Relaxed structures from a DFT study of interstitial H near the interface of pseudomorphic Al0.5Ga0.5N on GaN(0001)

They can include metastable forms and reference structures, such as a clean host or a free molecule. Learned potentials proposed many of the starting structures, and made any amorphous part.

A periodic cell (Al40Ga120HN160, charge +1), relaxed in r2SCAN:
321
Lattice="12.7344 0 0 0 11.0283 0 0 0 25.6158" pbc="T T T"
N 3.178 1.84 0.681
N 6.364 1.842 0.726
N 9.544 1.84 0.679
N 12.732 1.842 0.725
N 1.586 4.597 0.68
N 4.773 4.599 0.726
N 7.953 4.598 0.679
N 11.14 4.599 0.725
N 3.181 7.356 0.727
N 6.362 7.355 0.679
N 9.548 7.356 0.724
N 12.728 7.354 0.68
N 1.589 10.113 0.725
N 4.769 10.112 0.68
N 7.956 10.114 0.724
N 11.136 10.111 0.679
Ga 1.593 0.925 1.35
Ga 4.766 0.919 1.338
Ga 7.96 0.925 1.349
Ga 11.132 0.919 1.337
Ga 0.001 3.682 1.349
Ga 3.174 3.676 1.338
Ga 6.369 3.683 1.349
Ga 9.541 3.676 1.337
Ga 1.582 6.433 1.338
Ga 4.777 6.44 1.349
Ga 7.95 6.434 1.337
Ga 11.143 6.439 1.349
Ga 3.185 9.197 1.35
Ga 6.358 9.191 1.337
Ga 9.552 9.196 1.348
Ga 12.724 9.19 1.337
N 1.59 0.923 3.302
N 4.77 0.92 3.295
N 7.957 0.923 3.301
N 11.137 0.92 3.294
N 3.178 3.677 3.295
N 6.365 3.68 3.302
N 9.545 3.677 3.294
N 12.733 3.68 3.302
N 1.586 6.434 3.295
N 4.774 6.437 3.302
N 7.954 6.435 3.294
N 11.141 6.437 3.301
N 3.182 9.194 3.302
N 6.362 9.192 3.294
N 9.549 9.194 3.301
N 12.729 9.191 3.294
Ga 3.181 1.841 3.933
Ga 6.363 1.84 3.929
Ga 9.548 1.841 3.931
Ga 12.73 1.84 3.928
Ga 1.589 4.598 3.932
Ga 4.771 4.597 3.929
Ga 7.957 4.598 3.931
Ga 11.138 4.597 3.928
Ga 3.179 7.354 3.928
Ga 6.365 7.355 3.931
Ga 9.546 7.354 3.928
Ga 12.731 7.355 3.931
Ga 1.587 10.111 3.929
Ga 4.773 10.112 3.932
Ga 7.955 10.111 3.928
Ga 11.14 10.112 3.931
N 3.181 1.84 5.89
N 6.364 1.84 5.887
N 9.548 1.84 5.888
N 12.731 1.839 5.887
N 1.589 4.597 5.889
N 4.772 4.597 5.888
N 7.957 4.597 5.888
N 11.139 4.597 5.886
N 3.18 7.353 5.886
N 6.365 7.354 5.888
N 9.548 7.354 5.886
N 12.731 7.354 5.888
N 1.588 10.111 5.887
N 4.773 10.111 5.889
N 7.956 10.111 5.886
N 11.14 10.111 5.888
Ga 1.588 0.92 6.517
Ga 4.773 0.921 6.518
Ga 7.957 0.92 6.516
Ga 11.139 0.92 6.517
Ga 3.181 3.678 6.518
Ga 6.365 3.678 6.516
Ga 9.549 3.678 6.517
Ga 12.73 3.678 6.516
Ga 1.589 6.435 6.517
Ga 4.772 6.435 6.516
Ga 7.957 6.435 6.517
Ga 11.139 6.434 6.517
Ga 3.18 9.191 6.516
Ga 6.365 9.192 6.517
Ga 9.547 9.191 6.517
Ga 12.731 9.191 6.517
N 1.589 0.919 8.48
N 4.774 0.92 8.478
N 7.957 0.919 8.477
N 11.14 0.92 8.476
N 3.181 3.677 8.479
N 6.366 3.678 8.477
N 9.549 3.677 8.476
N 12.731 3.677 8.478
N 1.589 6.435 8.476
N 4.773 6.435 8.478
N 7.957 6.435 8.476
N 11.139 6.434 8.479
N 3.18 9.19 8.477
N 6.366 9.191 8.475
N 9.548 9.191 8.478
N 12.73 9.19 8.475
Ga 3.182 1.839 9.101
Ga 6.367 1.84 9.101
Ga 9.55 1.84 9.103
Ga 12.728 1.839 9.103
Ga 1.588 4.598 9.101
Ga 4.774 4.597 9.102
Ga 7.959 4.598 9.103
Ga 11.139 4.596 9.107
Ga 3.18 7.352 9.105
Ga 6.367 7.354 9.103
Ga 9.547 7.353 9.106
Ga 12.732 7.353 9.103
Ga 1.587 10.106 9.102
Ga 4.774 10.107 9.098
Ga 7.956 10.109 9.105
Ga 11.14 10.11 9.103
N 3.184 1.838 11.07
N 6.368 1.84 11.066
N 9.552 1.841 11.063
N 12.726 1.838 11.067
N 1.59 4.598 11.063
N 4.774 4.597 11.067
N 7.961 4.598 11.063
N 11.139 4.594 11.071
N 3.179 7.351 11.069
N 6.369 7.354 11.064
N 9.547 7.351 11.069
N 12.733 7.353 11.064
N 1.585 10.102 11.065
N 4.776 10.106 11.06
N 7.954 10.109 11.069
N 11.141 10.111 11.064
Ga 1.581 0.913 11.672
Ga 4.783 0.912 11.675
Ga 7.962 0.92 11.687
Ga 11.136 0.917 11.698
Ga 3.181 3.684 11.683
Ga 6.37 3.681 11.685
Ga 9.548 3.676 11.701
Ga 12.733 3.677 11.691
Ga 1.586 6.435 11.698
Ga 4.776 6.438 11.687
Ga 7.957 6.433 11.701
Ga 11.14 6.434 11.691
Ga 3.181 9.19 11.686
Ga 6.365 9.188 11.698
Ga 9.55 9.191 11.69
Ga 12.726 9.187 11.699
N 1.619 0.929 13.634
N 7.991 0.939 13.648
N 6.399 3.698 13.648
N 11.171 6.45 13.649
N 4.806 6.454 13.648
N 3.212 9.209 13.648
N 9.578 9.209 13.649
N 4.761 0.893 13.659
N 11.108 0.9 13.672
N 0.036 3.692 13.655
N 3.157 3.656 13.663
N 9.52 3.66 13.673
N 1.56 6.416 13.673
N 7.926 6.417 13.672
N 6.333 9.174 13.673
N 12.698 9.17 13.672
Al 3.205 1.819 14.126
Ga 6.377 1.845 14.243
Al 9.55 1.842 14.247
Al 1.595 4.602 14.24
Ga 4.781 4.601 14.248
Al 7.963 4.6 14.249
Al 6.369 7.355 14.246
Al 12.729 7.35 14.247
Al 4.774 10.104 14.236
Al 11.137 10.107 14.25
Ga 12.727 1.833 14.251
Ga 11.143 4.596 14.262
Ga 3.184 7.353 14.259
Ga 9.55 7.354 14.262
Ga 1.585 10.102 14.254
Ga 7.959 10.111 14.259
H 2.193 2.444 15.837
N 9.511 1.826 16.146
N 3.019 1.872 16.085
N 7.929 4.582 16.148
N 12.694 7.324 16.146
N 6.335 7.35 16.146
N 4.719 10.113 16.143
N 11.102 10.091 16.149
N 0.033 1.847 16.227
N 6.379 1.869 16.215
N 1.575 4.565 16.153
N 4.83 4.639 16.219
N 11.175 4.61 16.225
N 3.213 7.37 16.224
N 9.578 7.372 16.224
N 1.605 10.097 16.222
N 7.98 10.136 16.222
Al 1.514 0.829 16.845
Ga 4.852 0.875 16.826
Al 7.968 0.927 16.789
Ga 11.116 0.913 16.796
Al 6.385 3.696 16.796
Ga 9.544 3.677 16.798
Al 12.73 3.68 16.802
Ga 1.574 6.441 16.797
Ga 7.953 6.436 16.797
Al 11.139 6.433 16.792
Al 4.791 6.465 16.793
Al 3.174 9.185 16.796
Ga 6.364 9.19 16.796
Al 9.547 9.194 16.791
Ga 12.701 9.165 16.799
Ga 3.231 3.823 16.877
N 1.616 0.931 18.701
N 4.722 0.914 18.739
N 7.981 0.948 18.68
N 0.033 3.697 18.69
N 6.398 3.704 18.685
N 4.807 6.459 18.685
N 11.171 6.455 18.685
N 3.21 9.212 18.685
N 9.576 9.216 18.683
N 11.102 0.904 18.753
N 3.155 3.671 18.78
N 9.514 3.662 18.754
N 1.554 6.416 18.753
N 7.92 6.421 18.754
N 6.323 9.183 18.75
N 12.693 9.171 18.756
Al 3.162 1.841 19.339
Al 9.538 1.841 19.33
Ga 12.724 1.847 19.344
Ga 6.376 1.858 19.34
Al 1.571 4.602 19.346
Al 7.955 4.601 19.332
Ga 11.143 4.604 19.335
Al 12.72 7.349 19.333
Ga 3.186 7.357 19.336
Al 6.36 7.358 19.332
Ga 9.553 7.362 19.331
Al 4.758 10.103 19.334
Ga 7.961 10.12 19.332
Al 11.128 10.108 19.331
Ga 4.799 4.617 19.358
Ga 1.589 10.098 19.35
N 3.141 1.822 21.219
N 9.508 1.821 21.218
N 1.551 4.579 21.226
N 7.918 4.579 21.219
N 6.326 7.339 21.218
N 12.694 7.334 21.22
N 4.732 10.097 21.217
N 11.101 10.092 21.219
N 0.024 1.859 21.293
N 6.389 1.861 21.288
N 4.804 4.62 21.301
N 11.169 4.616 21.29
N 3.21 7.374 21.29
N 9.577 7.375 21.288
N 1.616 10.128 21.297
N 7.983 10.133 21.287
Al 1.589 0.924 21.87
Ga 4.759 0.919 21.872
Al 7.958 0.925 21.866
Ga 11.124 0.916 21.868
Ga 3.169 3.676 21.873
Al 6.37 3.684 21.873
Ga 9.536 3.675 21.866
Al 12.731 3.683 21.871
Ga 1.577 6.434 21.871
Al 4.776 6.445 21.872
Ga 7.945 6.433 21.866
Al 11.141 6.439 21.866
Al 3.183 9.196 21.871
Ga 6.353 9.191 21.866
Al 9.549 9.197 21.865
Ga 12.715 9.186 21.87
N 1.623 0.944 23.758
N 4.736 0.903 23.821
N 7.989 0.944 23.756
N 11.102 0.903 23.82
N 0.031 3.7 23.759
N 3.145 3.66 23.822
N 6.399 3.7 23.76
N 9.511 3.66 23.819
N 1.553 6.417 23.822
N 7.919 6.417 23.819
N 4.807 6.459 23.76
N 11.173 6.458 23.757
N 3.215 9.215 23.759
N 6.327 9.175 23.818
N 9.581 9.215 23.755
N 12.694 9.174 23.821
Ga -0.001 1.844 24.394
Al 3.175 1.84 24.403
Ga 6.368 1.845 24.395
Al 9.542 1.84 24.4
Al 1.583 4.597 24.402
Ga 4.777 4.603 24.395
Al 7.952 4.598 24.401
Ga 11.142 4.602 24.393
Ga 3.184 7.359 24.396
Al 6.36 7.355 24.401
Ga 9.551 7.359 24.392
Al 12.726 7.354 24.401
Ga 1.591 10.115 24.394
Al 4.768 10.111 24.402
Ga 7.959 10.116 24.392
Al 11.133 10.111 24.4

A periodic cell (Al40Ga120HN160, net moment 1 μB), relaxed in r2SCAN:
321
Lattice="12.7344 0 0 0 11.0283 0 0 0 25.6158" pbc="T T T"
N 0 1.841 0.727
N 3.179 1.839 0.681
N 6.366 1.841 0.725
N 9.547 1.839 0.679
N 1.588 4.595 0.681
N 4.775 4.598 0.725
N 7.955 4.597 0.677
N 11.142 4.598 0.725
N 3.184 7.356 0.725
N 6.364 7.353 0.677
N 9.549 7.355 0.723
N 12.73 7.354 0.679
N 1.591 10.113 0.727
N 4.771 10.111 0.681
N 7.959 10.112 0.723
N 11.139 10.111 0.681
Ga 1.595 0.924 1.35
Ga 4.768 0.919 1.335
Ga 7.962 0.923 1.344
Ga 11.135 0.919 1.335
Ga 0.002 3.68 1.348
Ga 3.177 3.674 1.335
Ga 6.372 3.682 1.344
Ga 9.542 3.676 1.332
Ga 1.584 6.433 1.33
Ga 4.78 6.439 1.344
Ga 7.951 6.432 1.334
Ga 11.144 6.439 1.344
Ga 3.186 9.196 1.348
Ga 6.361 9.188 1.332
Ga 9.553 9.194 1.344
Ga 12.727 9.19 1.335
N 1.591 0.922 3.306
N 4.77 0.922 3.295
N 7.959 0.921 3.296
N 11.139 0.922 3.295
N 3.181 3.675 3.295
N 6.369 3.68 3.296
N 9.544 3.678 3.288
N 12.732 3.678 3.303
N 1.588 6.435 3.286
N 4.777 6.437 3.296
N 7.955 6.434 3.291
N 11.14 6.437 3.296
N 3.182 9.194 3.303
N 6.365 9.19 3.288
N 9.548 9.192 3.296
N 12.732 9.191 3.295
Ga 3.182 1.84 3.934
Ga 6.367 1.842 3.921
Ga 9.546 1.843 3.924
Ga 12.732 1.839 3.93
Ga 1.59 4.6 3.921
Ga 4.777 4.598 3.921
Ga 7.957 4.599 3.93
Ga 11.135 4.598 3.921
Ga 3.181 7.35 3.92
Ga 6.367 7.355 3.929
Ga 9.546 7.354 3.926
Ga 12.732 7.351 3.924
Ga 1.589 10.112 3.93
Ga 4.778 10.11 3.922
Ga 7.956 10.111 3.925
Ga 11.137 10.11 3.922
N 3.18 1.839 5.904
N 6.369 1.843 5.878
N 9.543 1.844 5.88
N 12.733 1.839 5.902
N 1.589 4.604 5.876
N 4.779 4.599 5.878
N 7.956 4.598 5.887
N 11.132 4.599 5.878
N 3.182 7.347 5.878
N 12.73 7.348 5.88
N 6.367 7.354 5.886
N 9.546 7.354 5.884
N 1.589 10.112 5.902
N 4.78 10.108 5.877
N 7.956 10.112 5.883
N 11.133 10.108 5.877
Ga 1.589 0.921 6.527
Ga 4.789 0.914 6.498
Ga 7.956 0.92 6.517
Ga 11.124 0.914 6.497
Ga 3.184 3.695 6.497
Ga 6.366 3.678 6.518
Ga 9.546 3.679 6.518
Ga 12.728 3.695 6.497
Ga 1.589 6.439 6.516
Ga 4.777 6.435 6.517
Ga 7.956 6.434 6.521
Ga 11.134 6.435 6.517
Ga 3.195 9.182 6.497
Ga 6.37 9.19 6.519
Ga 9.543 9.189 6.518
Ga 12.717 9.182 6.497
N 4.801 0.91 8.455
N 7.956 0.918 8.478
N 11.112 0.91 8.454
N 3.187 3.709 8.455
N 6.366 3.676 8.481
N 9.547 3.676 8.478
N 12.725 3.709 8.456
N 1.589 6.439 8.477
N 4.78 6.436 8.478
N 7.957 6.434 8.479
N 11.132 6.436 8.478
N 3.205 9.172 8.456
N 6.368 9.191 8.478
N 9.544 9.191 8.48
N 12.708 9.173 8.454
N 1.589 0.921 8.566
Ga 3.262 1.887 9.026
Ga 12.651 1.886 9.027
Ga 1.588 10.018 9.027
Ga 6.377 1.84 9.116
Ga 9.535 1.842 9.113
Ga 1.59 4.605 9.107
Ga 4.784 4.607 9.116
Ga 7.957 4.599 9.114
Ga 11.126 4.607 9.116
Ga 3.188 7.34 9.115
Ga 12.724 7.341 9.112
Ga 6.37 7.356 9.114
Ga 9.542 7.355 9.117
Ga 4.782 10.107 9.108
Ga 7.955 10.11 9.116
Ga 11.132 10.107 9.108
Ga 1.59 0.922 10.991
N 3.221 1.864 11.017
N 12.689 1.861 11.021
N 1.586 10.064 11.021
N 6.36 1.837 11.079
N 9.55 1.84 11.073
N 1.59 4.596 11.068
N 4.768 4.595 11.078
N 7.957 4.598 11.073
N 11.137 4.595 11.078
N 3.178 7.353 11.078
N 6.366 7.356 11.073
N 9.544 7.353 11.078
N 12.732 7.355 11.072
N 4.771 10.113 11.069
N 7.953 10.11 11.078
N 11.143 10.113 11.068
Ga 4.776 0.913 11.718
Ga 7.956 0.92 11.707
Ga 11.13 0.914 11.716
Ga -0.001 3.687 11.706
Ga 3.177 3.686 11.718
Ga 6.366 3.679 11.706
Ga 9.544 3.676 11.717
Ga 1.586 6.436 11.716
Ga 4.776 6.436 11.706
Ga 7.953 6.433 11.717
Ga 11.137 6.436 11.706
Ga 3.19 9.19 11.706
Ga 6.364 9.19 11.717
Ga 9.546 9.191 11.706
Ga 12.72 9.188 11.716
H 1.559 0.9 12.894
N 4.737 0.906 13.688
N 7.988 0.938 13.662
N 11.111 0.905 13.687
N 0.029 3.691 13.662
N 3.151 3.655 13.688
N 6.397 3.696 13.663
N 9.517 3.659 13.687
N 1.558 6.412 13.687
N 7.925 6.418 13.687
N 4.806 6.454 13.662
N 11.171 6.453 13.662
N 3.208 9.211 13.662
N 6.33 9.176 13.687
N 9.583 9.213 13.662
N 12.704 9.173 13.687
N 1.616 0.935 13.902
Ga 6.373 1.842 14.282
Al 9.541 1.841 14.27
Al 3.23 1.868 14.326
Ga 12.676 1.872 14.343
Al 1.589 4.594 14.275
Ga 4.781 4.603 14.282
Al 7.957 4.599 14.268
Ga 11.136 4.603 14.282
Ga 3.185 7.347 14.282
Al 12.729 7.346 14.27
Al 6.366 7.356 14.269
Ga 9.548 7.356 14.28
Ga 1.59 10.046 14.343
Al 4.772 10.111 14.274
Ga 7.957 10.111 14.281
Al 11.139 10.11 14.274
N 3.157 1.826 16.2
N 9.515 1.82 16.165
N 6.395 1.856 16.241
N 1.555 4.575 16.169
N 4.803 4.615 16.241
N 7.923 4.577 16.164
N 11.17 4.614 16.241
N 6.332 7.335 16.164
N 12.698 7.334 16.165
N 3.211 7.371 16.242
N 9.578 7.372 16.24
N 4.737 10.092 16.169
N 7.986 10.128 16.24
N 11.109 10.093 16.168
N 0.017 1.863 16.278
N 1.619 10.116 16.279
Al 1.594 0.923 16.828
Ga 4.774 0.913 16.828
Al 7.961 0.923 16.807
Ga 11.122 0.913 16.829
Al -0.001 3.689 16.825
Ga 3.175 3.683 16.828
Al 6.37 3.681 16.807
Ga 9.539 3.673 16.811
Ga 1.581 6.431 16.814
Al 4.779 6.438 16.807
Ga 7.948 6.43 16.809
Al 11.142 6.438 16.807
Al 3.192 9.188 16.825
Ga 6.358 9.187 16.811
Al 9.551 9.194 16.807
Ga 12.715 9.18 16.83
N 1.624 0.941 18.713
N 7.992 0.941 18.699
N 0.033 3.702 18.712
N 6.4 3.698 18.699
N 4.809 6.455 18.699
N 11.175 6.456 18.699
N 3.22 9.21 18.712
N 9.583 9.213 18.699
N 4.744 0.901 18.78
N 11.105 0.9 18.781
N 3.149 3.663 18.78
N 9.516 3.659 18.769
N 1.557 6.417 18.771
N 7.925 6.416 18.767
N 6.333 9.174 18.769
N 12.697 9.171 18.781
Ga 0.003 1.846 19.347
Al 3.178 1.838 19.346
Ga 6.375 1.845 19.344
Al 9.541 1.838 19.343
Al 1.585 4.597 19.348
Ga 4.784 4.603 19.344
Al 7.952 4.595 19.338
Ga 11.145 4.603 19.345
Al 12.726 7.349 19.345
Ga 3.19 7.356 19.346
Al 6.361 7.351 19.338
Ga 9.555 7.359 19.34
Ga 1.597 10.113 19.347
Al 4.772 10.107 19.347
Ga 7.964 10.116 19.34
Al 11.133 10.107 19.347
N 3.146 1.82 21.234
N 9.512 1.82 21.232
N 1.554 4.577 21.235
N 7.921 4.577 21.228
N 6.329 7.334 21.228
N 12.697 7.332 21.233
N 4.739 10.09 21.234
N 11.104 10.09 21.234
N 0.028 1.858 21.304
N 6.397 1.859 21.301
N 4.806 4.616 21.301
N 11.17 4.616 21.302
N 3.213 7.371 21.303
N 9.58 7.372 21.298
N 1.621 10.129 21.304
N 7.988 10.13 21.299
Al 1.594 0.924 21.872
Ga 4.765 0.916 21.871
Al 7.961 0.923 21.871
Ga 11.13 0.916 21.871
Al 0.002 3.681 21.872
Ga 3.173 3.673 21.871
Al 6.37 3.681 21.87
Ga 9.538 3.673 21.87
Ga 1.581 6.43 21.873
Al 4.779 6.438 21.871
Ga 7.948 6.43 21.867
Al 11.144 6.438 21.871
Al 3.186 9.194 21.872
Ga 6.357 9.186 21.87
Al 9.552 9.194 21.871
Ga 12.723 9.186 21.872
N 1.626 0.942 23.764
N 4.739 0.901 23.826
N 7.993 0.942 23.762
N 11.106 0.901 23.826
N 0.034 3.699 23.764
N 3.147 3.658 23.826
N 6.401 3.699 23.762
N 9.514 3.658 23.825
N 1.555 6.415 23.828
N 7.922 6.415 23.822
N 4.81 6.456 23.762
N 11.176 6.456 23.762
N 3.217 9.213 23.764
N 6.331 9.172 23.825
N 9.585 9.213 23.762
N 12.698 9.173 23.826
Ga 0.003 1.843 24.393
Al 3.179 1.838 24.401
Ga 6.37 1.843 24.392
Al 9.546 1.838 24.4
Al 1.587 4.595 24.401
Ga 4.779 4.6 24.392
Al 7.954 4.596 24.398
Ga 11.145 4.6 24.392
Ga 3.187 7.358 24.392
Al 6.363 7.352 24.398
Ga 9.553 7.357 24.391
Al 12.729 7.353 24.4
Ga 1.595 10.114 24.393
Al 4.771 10.11 24.401
Ga 7.962 10.114 24.391
Al 11.137 10.11 24.401

A periodic cell (Al40Ga120HN160, charge +1), relaxed in r2SCAN:
321
Lattice="12.7344 0 0 0 11.0283 0 0 0 25.6158" pbc="T T T"
N 0.002 1.839 0.731
N 3.182 1.837 0.685
N 6.369 1.839 0.73
N 9.549 1.838 0.685
N 1.59 4.594 0.685
N 4.777 4.596 0.73
N 7.957 4.595 0.684
N 11.145 4.596 0.73
N 3.186 7.354 0.731
N 6.366 7.351 0.684
N 9.553 7.353 0.73
N 12.733 7.352 0.685
N 1.594 10.111 0.732
N 4.774 10.109 0.685
N 7.961 10.11 0.73
N 11.141 10.109 0.685
Ga 4.77 0.916 1.339
Ga 11.137 0.916 1.339
Ga 3.179 3.673 1.339
Ga 9.545 3.673 1.339
Ga 1.587 6.43 1.339
Ga 7.954 6.43 1.339
Ga 6.362 9.187 1.339
Ga 12.729 9.187 1.34
Ga 1.597 0.923 1.352
Ga 7.965 0.922 1.351
Ga 0.005 3.68 1.352
Ga 6.373 3.68 1.351
Ga 4.781 6.437 1.351
Ga 11.148 6.436 1.351
Ga 3.189 9.193 1.352
Ga 9.556 9.193 1.351
N 1.594 0.919 3.308
N 4.774 0.917 3.299
N 7.961 0.919 3.305
N 11.141 0.917 3.299
N 0.002 3.676 3.307
N 3.182 3.674 3.299
N 6.369 3.676 3.306
N 9.549 3.674 3.298
N 1.59 6.43 3.298
N 4.778 6.433 3.306
N 7.957 6.431 3.298
N 11.144 6.433 3.306
N 3.185 9.19 3.307
N 6.366 9.188 3.298
N 9.552 9.19 3.306
N 12.733 9.187 3.3
Ga -0.001 1.836 3.93
Ga 3.185 1.837 3.934
Ga 6.367 1.837 3.929
Ga 9.551 1.838 3.933
Ga 1.593 4.594 3.933
Ga 4.776 4.593 3.929
Ga 7.96 4.594 3.933
Ga 11.141 4.593 3.93
Ga 0.001 7.35 3.933
Ga 3.183 7.349 3.929
Ga 6.369 7.351 3.933
Ga 9.55 7.35 3.93
Ga 1.591 10.107 3.93
Ga 4.777 10.108 3.932
Ga 7.958 10.107 3.929
Ga 11.143 10.108 3.932
N 0 1.835 5.894
N 3.185 1.835 5.895
N 6.368 1.836 5.889
N 9.55 1.836 5.892
N 1.592 4.592 5.893
N 4.776 4.592 5.89
N 7.96 4.593 5.892
N 11.142 4.592 5.891
N 0 7.347 5.892
N 3.184 7.347 5.89
N 6.368 7.349 5.892
N 9.55 7.349 5.891
N 1.592 10.105 5.894
N 4.777 10.106 5.891
N 7.959 10.106 5.89
N 11.141 10.106 5.891
Ga 1.592 0.915 6.517
Ga 4.779 0.915 6.515
Ga 7.959 0.915 6.519
Ga 11.14 0.915 6.516
Ga -0.001 3.675 6.517
Ga 3.185 3.676 6.517
Ga 6.368 3.673 6.519
Ga 9.55 3.673 6.519
Ga 1.592 6.43 6.519
Ga 4.777 6.429 6.519
Ga 7.959 6.43 6.52
Ga 11.14 6.429 6.519
Ga 3.187 9.184 6.513
Ga 6.369 9.187 6.519
Ga 9.549 9.186 6.518
Ga 12.731 9.184 6.513
N 1.592 0.912 8.489
N 4.781 0.913 8.476
N 7.959 0.914 8.482
N 11.139 0.913 8.477
N -0.001 3.674 8.482
N 3.185 3.676 8.479
N 6.368 3.672 8.482
N 9.55 3.672 8.48
N 1.592 6.427 8.482
N 4.777 6.428 8.482
N 7.959 6.429 8.48
N 11.14 6.427 8.482
N 3.189 9.181 8.477
N 6.368 9.186 8.479
N 9.549 9.185 8.482
N 12.728 9.181 8.475
Ga 3.197 1.839 9.088
Ga 6.369 1.835 9.108
Ga 9.549 1.836 9.106
Ga 12.724 1.836 9.091
Ga 1.593 4.59 9.107
Ga 4.778 4.591 9.108
Ga 7.96 4.593 9.108
Ga 11.138 4.591 9.108
Ga 3.185 7.342 9.107
Ga 6.37 7.349 9.107
Ga 9.547 7.347 9.109
Ga 12.733 7.343 9.104
Ga 1.591 10.086 9.078
Ga 4.78 10.105 9.103
Ga 7.957 10.105 9.109
Ga 11.139 10.104 9.102
N 3.192 1.832 11.057
N 6.366 1.834 11.073
N 9.553 1.836 11.068
N 12.731 1.826 11.067
N 1.593 4.586 11.074
N 4.775 4.589 11.074
N 7.961 4.593 11.068
N 11.139 4.587 11.075
N 0 7.343 11.068
N 3.182 7.342 11.074
N 6.37 7.35 11.067
N 9.547 7.346 11.073
N 1.589 10.069 11.054
N 4.779 10.107 11.067
N 7.956 10.105 11.073
N 11.142 10.106 11.067
Ga 1.599 0.872 11.547
Ga 4.783 0.913 11.703
Ga 7.96 0.915 11.695
Ga 11.133 0.911 11.698
Ga 3.19 3.674 11.7
Ga 6.372 3.674 11.698
Ga 9.545 3.671 11.709
Ga 12.728 3.674 11.689
Ga 1.589 6.426 11.706
Ga 4.781 6.43 11.695
Ga 7.956 6.428 11.708
Ga 11.138 6.428 11.695
Ga 3.196 9.178 11.682
Ga 6.368 9.184 11.707
Ga 9.546 9.185 11.696
Ga 12.72 9.175 11.69
H 1.562 2.055 13.28
N 1.637 1.076 13.603
N 3.208 9.236 13.645
N 4.769 0.897 13.678
N 7.988 0.933 13.651
N 11.083 0.891 13.675
N 0.033 3.678 13.66
N 3.156 3.651 13.682
N 6.399 3.697 13.655
N 9.52 3.658 13.68
N 1.559 6.418 13.679
N 7.926 6.416 13.677
N 4.804 6.461 13.652
N 11.174 6.456 13.651
N 6.334 9.171 13.676
N 9.579 9.205 13.652
N 12.702 9.19 13.669
Ga 6.389 1.845 14.278
Al 9.526 1.841 14.265
Al 3.298 1.861 14.318
Al 1.594 4.602 14.273
Ga 4.786 4.61 14.276
Al 7.959 4.6 14.263
Ga 11.134 4.608 14.275
Al 12.73 7.347 14.261
Ga 3.186 7.351 14.274
Al 6.37 7.354 14.262
Ga 9.546 7.352 14.275
Ga 1.585 10.028 14.292
Al 4.79 10.112 14.265
Ga 7.957 10.108 14.275
Al 11.123 10.105 14.267
Ga 12.588 1.864 14.355
N 3.162 1.824 16.176
N 9.517 1.822 16.158
N 6.399 1.86 16.234
N 1.559 4.581 16.162
N 4.804 4.62 16.231
N 7.926 4.579 16.157
N 11.174 4.618 16.23
N 6.334 7.337 16.155
N 12.702 7.344 16.153
N 3.211 7.382 16.227
N 9.58 7.372 16.231
N 4.745 10.096 16.156
N 7.988 10.13 16.232
N 11.107 10.095 16.157
N 1.621 10.152 16.208
N 0.018 1.86 16.259
Al 1.6 0.938 16.812
Ga 4.784 0.912 16.827
Al 7.963 0.924 16.807
Ga 11.113 0.909 16.834
Al 0.002 3.697 16.819
Ga 3.179 3.688 16.821
Al 6.373 3.685 16.805
Ga 9.541 3.677 16.811
Ga 1.583 6.438 16.81
Al 4.781 6.444 16.803
Ga 7.95 6.431 16.808
Al 11.145 6.443 16.803
Al 3.197 9.202 16.804
Ga 6.362 9.186 16.81
Al 9.55 9.193 16.805
Ga 12.716 9.192 16.813
N 1.627 0.945 18.694
N 7.994 0.943 18.696
N 0.035 3.702 18.701
N 6.401 3.701 18.694
N 4.808 6.46 18.692
N 11.179 6.459 18.692
N 3.215 9.219 18.689
N 9.586 9.214 18.694
N 4.745 0.904 18.772
N 11.108 0.903 18.776
N 3.151 3.663 18.768
N 9.519 3.662 18.764
N 1.56 6.42 18.762
N 7.926 6.419 18.763
N 6.334 9.176 18.763
N 12.704 9.179 18.76
Ga 0.007 1.848 19.347
Al 3.18 1.841 19.343
Ga 6.378 1.849 19.346
Al 9.542 1.841 19.346
Al 1.588 4.599 19.344
Ga 4.785 4.606 19.343
Al 7.954 4.597 19.339
Ga 11.148 4.606 19.345
Ga 3.191 7.363 19.341
Al 6.362 7.353 19.338
Ga 9.557 7.36 19.341
Al 12.73 7.354 19.339
Ga 1.599 10.12 19.347
Al 4.771 10.109 19.342
Ga 7.966 10.117 19.342
Al 11.135 10.108 19.345
N 3.147 1.821 21.229
N 9.515 1.821 21.231
N 1.556 4.579 21.23
N 7.923 4.578 21.227
N 6.331 7.335 21.226
N 12.699 7.336 21.226
N 4.739 10.091 21.228
N 11.107 10.091 21.23
N 0.031 1.86 21.3
N 6.399 1.86 21.3
N 4.807 4.617 21.298
N 11.174 4.617 21.299
N 3.215 7.375 21.296
N 9.582 7.373 21.297
N 1.623 10.131 21.299
N 7.99 10.13 21.298
Al 1.597 0.926 21.875
Ga 4.766 0.917 21.873
Al 7.963 0.924 21.874
Ga 11.133 0.917 21.873
Al 0.004 3.683 21.874
Ga 3.175 3.675 21.873
Al 6.372 3.683 21.873
Ga 9.541 3.675 21.873
Ga 1.583 6.432 21.872
Al 4.78 6.44 21.872
Ga 7.949 6.431 21.871
Al 11.147 6.44 21.872
Al 3.188 9.196 21.874
Ga 6.358 9.187 21.872
Al 9.555 9.195 21.873
Ga 12.725 9.188 21.874
N 1.628 0.942 23.765
N 4.741 0.901 23.827
N 7.995 0.942 23.765
N 11.108 0.901 23.828
N 0.036 3.699 23.765
N 3.15 3.658 23.827
N 6.403 3.699 23.764
N 9.517 3.659 23.828
N 1.558 6.416 23.827
N 7.925 6.415 23.826
N 4.811 6.456 23.763
N 11.179 6.456 23.764
N 3.219 9.213 23.765
N 6.333 9.172 23.826
N 9.587 9.213 23.764
N 12.7 9.172 23.828
Ga 0.005 1.843 24.397
Al 3.181 1.838 24.404
Ga 6.372 1.843 24.396
Al 9.548 1.838 24.404
Al 1.589 4.595 24.404
Ga 4.781 4.6 24.396
Al 7.956 4.596 24.404
Ga 11.148 4.6 24.396
Ga 3.189 7.357 24.396
Al 6.364 7.352 24.403
Ga 9.556 7.357 24.396
Al 12.732 7.352 24.404
Ga 1.597 10.114 24.398
Al 4.773 10.109 24.404
Ga 7.964 10.114 24.396
Al 11.139 10.109 24.404
